r²SCAN predicts that Cr3Nb9S16(011) (space group P21) has a surface energy of 1.10 J/m².
r²SCAN predicts that the (201) surface of Sm5NiBi2 (space group Pbam) (no spin) has a work function of 3.07 eV.
r²SCAN predicts that Zr2AuC (space group P63/mmc) has a formation energy of -0.76 eV per atom.
r²SCAN predicts that YInAs2 (space group P3m1) has a bulk modulus of 60 GPa.